DFT results

| formula | space group | system | method | remark | result | experiment |
|---|---|---|---|---|---|---|
| Ba2CdO3 | I4/mmm, #139 | on the lattice of Sr2CdO3 | SevenNet-l3i5 (machine-learned potential) | - | elastic constant C44 20.68 GPa; Poisson's ratio (Hill average) 0.365 | - |
| CoWAs2 | P6_3/mmc, #194 | - | PET-OMat-S (machine-learned potential) | - | elastic constant C44 121.4 GPa; Poisson's ratio (Hill average) 0.315; longitudinal speed of sound in a polycrystal 4.958 km/s; transverse speed of sound in a polycrystal 2.578 km/s; elastic Debye temperature 347.1 K | - |
| UMo4C4 | I4/m, #87 | - | SevenNet-l3i5 (machine-learned potential) | - | elastic constant C44 68.24 GPa; Poisson's ratio (Hill average) 0.357; longitudinal speed of sound in a polycrystal 5.453 km/s; transverse speed of sound in a polycrystal 2.569 km/s; elastic Debye temperature 373.8 K | - |
| VCuGa2 | P4/mmm, #123 | - | PET-OMat-S (machine-learned potential) | - | elastic constant C44 71.25 GPa; Poisson's ratio (Hill average) 0.287; longitudinal speed of sound in a polycrystal 5.309 km/s; transverse speed of sound in a polycrystal 2.902 km/s; elastic Debye temperature 402.6 K | - |
| B2 MgY | Pm-3m, #221 | - | HSE12+SOC | - | elastic constant C44 48.30 GPa; Poisson's ratio (Hill average) 0.244; longitudinal speed of sound in a polycrystal 4.933 km/s; transverse speed of sound in a polycrystal 2.871 km/s; elastic Debye temperature 313.3 K | C44 = 39 GPa |
| Ta4Ru | I4/m | - | PET-OMat-S (machine-learned potential) | - | elastic constant C44 70.72 GPa; Poisson's ratio (Hill average) 0.355; longitudinal speed of sound in a polycrystal 4.410 km/s; transverse speed of sound in a polycrystal 2.091 km/s; elastic Debye temperature 270.9 K | - |
| Sr2VInAl2S8 | P-42m, #111 | - | HSE06 hybrid DFT | - | elastic constant C44 14.09 GPa; largest spin moment on one atom 1.840 μB; Poisson's ratio (Hill average) 0.274; longitudinal speed of sound in a polycrystal 4.406 km/s; transverse speed of sound in a polycrystal 2.458 km/s; elastic Debye temperature 279.0 K | - |
| CoNi3 | P4/nmm, #129 | - | EAM (force field) | - | elastic constant C44 118.0 GPa; Poisson's ratio (Hill average) 0.307; longitudinal speed of sound in a polycrystal 5.668 km/s; transverse speed of sound in a polycrystal 2.993 km/s; elastic Debye temperature 448.4 K | - |
| Au2Ge | Fm-3m, #225 | on the lattice of Au2Si | r2SCAN meta-GGA | - | elastic constant C44 21.26 GPa; Poisson's ratio (Hill average) 0.443; longitudinal speed of sound in a polycrystal 3.629 km/s; transverse speed of sound in a polycrystal 1.166 km/s; elastic Debye temperature 151.2 K | - |
| CsKCa2Sb2 | P4mm, #99 | - | PET-OMat-S (machine-learned potential) | - | elastic constant C44 4.73 GPa; Poisson's ratio (Hill average) 0.301; longitudinal speed of sound in a polycrystal 2.954 km/s; transverse speed of sound in a polycrystal 1.577 km/s; elastic Debye temperature 150.8 K | - |
| Cd3Zn2Se2Te3 | R3m | - | Stillinger-Weber (force field) | - | elastic constant C44 22.07 GPa; Poisson's ratio (Hill average) 0.296; longitudinal speed of sound in a polycrystal 3.789 km/s; transverse speed of sound in a polycrystal 2.040 km/s; elastic Debye temperature 220.3 K | - |
| HfW3C2N2 | R-3m, #166 | on the lattice of HfTi3C2N2 | PET-OMat-S (machine-learned potential) | - | elastic constant C44 149.0 GPa; Poisson's ratio (Hill average) 0.413; longitudinal speed of sound in a polycrystal 5.301 km/s; transverse speed of sound in a polycrystal 2.042 km/s; elastic Debye temperature 314.9 K | - |
| LaNbP2 | R-3m | - | PET-MAD-S 1.6 (machine-learned potential) | - | elastic constant C44 85.88 GPa; Poisson's ratio (Hill average) 0.257; longitudinal speed of sound in a polycrystal 5.569 km/s; transverse speed of sound in a polycrystal 3.185 km/s; elastic Debye temperature 383.4 K | - |
| Co4NiCu3 | R-3m | - | PET-OMat-S (machine-learned potential) | - | elastic constant C44 64.42 GPa; Poisson's ratio (Hill average) 0.316; longitudinal speed of sound in a polycrystal 5.561 km/s; transverse speed of sound in a polycrystal 2.883 km/s; elastic Debye temperature 429.8 K | - |
| Cu3Au-type Ni3Pt | - | - | r2SCAN meta-GGA | - | elastic constant C44 110.0 GPa; largest spin moment on one atom 0.825 μB; Poisson's ratio (Hill average) 0.319; longitudinal speed of sound in a polycrystal 5.206 km/s; transverse speed of sound in a polycrystal 2.686 km/s; elastic Debye temperature 392.2 K | - |
| CaCd2AsSb | P3m1, #156 | on the lattice of CaMg2AsSb | PET-OMat-S (machine-learned potential) | - | elastic constant C44 20.76 GPa; Poisson's ratio (Hill average) 0.292; longitudinal speed of sound in a polycrystal 3.692 km/s; transverse speed of sound in a polycrystal 2.002 km/s; elastic Debye temperature 223.6 K | - |
| CrTi2NbN4 | R3m | - | MACE-MPA-0 (machine-learned potential) | - | elastic constant C44 158.6 GPa; Poisson's ratio (Hill average) 0.302; longitudinal speed of sound in a polycrystal 8.083 km/s; transverse speed of sound in a polycrystal 4.301 km/s; elastic Debye temperature 672.2 K | - |
| Cd3Zn3S2Se4 | P3m1, #156 | - | PET-MAD-S 1.6 (machine-learned potential) | - | elastic constant C44 17.14 GPa; Poisson's ratio (Hill average) 0.339; longitudinal speed of sound in a polycrystal 4.077 km/s; transverse speed of sound in a polycrystal 2.013 km/s; elastic Debye temperature 231.3 K | - |
| Li2BaCrO4 | I-42m | - | LC-ωPBE | - | elastic constant C44 24.32 GPa; largest spin moment on one atom 1.623 μB; Poisson's ratio (Hill average) 0.332; longitudinal speed of sound in a polycrystal 5.469 km/s; transverse speed of sound in a polycrystal 2.744 km/s; elastic Debye temperature 390.6 K | - |
| Ta3PtS4Te4 | R3m, #160 | - | MACE-MPA-0 (machine-learned potential) | - | elastic constant C44 15.29 GPa; Poisson's ratio (Hill average) 0.355; longitudinal speed of sound in a polycrystal 2.969 km/s; transverse speed of sound in a polycrystal 1.407 km/s; elastic Debye temperature 162.8 K | - |
| MgScTa | I4mm, #107 | on the lattice of MgScZr | r2SCAN meta-GGA | - | elastic constant C44 60.30 GPa | - |
| NbPt3 | Pm-3m, #221 | on the lattice of NbIr3 | DFT (PBEsol) | - | elastic constant C44 132.2 GPa; Poisson's ratio (Hill average) 0.356; longitudinal speed of sound in a polycrystal 5.163 km/s; transverse speed of sound in a polycrystal 2.441 km/s; elastic Debye temperature 334.4 K | - |
| Y4CuAg2In | R-3m, #166 | - | PET-MAD-S 1.6 (machine-learned potential) | - | elastic constant C44 29.31 GPa; Poisson's ratio (Hill average) 0.299; longitudinal speed of sound in a polycrystal 3.953 km/s; transverse speed of sound in a polycrystal 2.115 km/s; elastic Debye temperature 244.6 K | - |
| Sc2TiPd | P4/mmm, #123 | on the lattice of Sc2ZrPd | MACE-MPA-0 (machine-learned potential) | - | elastic constant C44 34.08 GPa; Poisson's ratio (Hill average) 0.337; longitudinal speed of sound in a polycrystal 4.160 km/s; transverse speed of sound in a polycrystal 2.061 km/s; elastic Debye temperature 251.2 K | - |
| ScTi3P2 | I4mm, #107 | - | PET-OMat-S (machine-learned potential) | - | elastic constant C44 82.78 GPa; Poisson's ratio (Hill average) 0.249; longitudinal speed of sound in a polycrystal 7.238 km/s; transverse speed of sound in a polycrystal 4.186 km/s; elastic Debye temperature 552.8 K | - |
| In2Tl2Al3As7 | R3m, #160 | - | SevenNet-0 (machine-learned potential) | - | elastic constant C44 16.12 GPa; Poisson's ratio (Hill average) 0.339; longitudinal speed of sound in a polycrystal 3.779 km/s; transverse speed of sound in a polycrystal 1.866 km/s; elastic Debye temperature 206.2 K | - |
| Ni9GeSb2 | P4/mmm, #123 | - | PET-OMat-S (machine-learned potential) | - | elastic constant C44 82.96 GPa; Poisson's ratio (Hill average) 0.320; longitudinal speed of sound in a polycrystal 5.349 km/s; transverse speed of sound in a polycrystal 2.753 km/s; elastic Debye temperature 396.7 K | - |
| Ca2HfFeO6 | Fm-3m, #225 | - | DFT (PBEsol) | - | elastic constant C44 48.95 GPa; largest spin moment on one atom 1.651 μB; Poisson's ratio (Hill average) 0.322; longitudinal speed of sound in a polycrystal 7.085 km/s; transverse speed of sound in a polycrystal 3.633 km/s; elastic Debye temperature 537.3 K | - |
| LuAl2Ga6 | P6/mmm, #191 | - | SevenNet-0 (machine-learned potential) | - | elastic constant C44 8.35 GPa; Poisson's ratio (Hill average) 0.466 | - |
| BaBi2HfO6 | R3, #146 | - | DFT (PBEsol) | doubtful: the cell is unstable against strain in DFT | elastic constant C44 28.16 GPa; Poisson's ratio (Hill average) 0.440; longitudinal speed of sound in a polycrystal 3.680 km/s; transverse speed of sound in a polycrystal 1.206 km/s; elastic Debye temperature 162.2 K | - |
| Pb3Cd2S3Te2 | R3m, #160 | - | PET-MAD-S 1.6 (machine-learned potential) | - | elastic constant C44 24.97 GPa; Poisson's ratio (Hill average) 0.344; longitudinal speed of sound in a polycrystal 3.259 km/s; transverse speed of sound in a polycrystal 1.587 km/s; elastic Debye temperature 176.8 K | - |
| CaTiSeO6 | P312 | on the lattice of CaGeSeO6 | SevenNet-l3i5 (machine-learned potential) | - | elastic constant C44 37.22 GPa; Poisson's ratio (Hill average) 0.323; longitudinal speed of sound in a polycrystal 6.638 km/s; transverse speed of sound in a polycrystal 3.394 km/s; elastic Debye temperature 492.2 K | - |